HSE06 predicts that tetragonal SiB2S in I-42d, #122 has a theoretical E_gap of 1.91 eV.